DFT results

Q: What does r2SCAN+rVV10 give for cubic Co₃Sn₃As₄ in Im3̄m, cubic?
A: The volume is 17.1 Å³/atom.